DFT results

r2SCANh gives CuZn6Be6SnS14 [P1] a calculated E$_g$ of 1.31 eV.

HSE06 gives TiNi15Cu14H16 [P1] a calculated E$_g$ of 0.00 eV.